{"formula": "amorphous phase of InGaZnO4 (3 K/ps quench)", "case": "O atom (bonded to 2 Ga and 1 Zn; 3.74 Å from the defect) at an O vacancy holding two H (charge 0; as two H on metals; the missing O was bonded to 1 In, 1 Ga and 1 Zn; nearest metals Zn at 2.1 Å, In at 2.1 Å, Zn at 2.7 Å, Ga at 3.0 Å and Ga at 3.1 Å)", "xc": "LAK on r2SCAN geometries", "remark": "such values missed their lab check; a learned potential made the glass", "oxygen-17 quadrupolar coupling C_Q [MHz]": 4.11}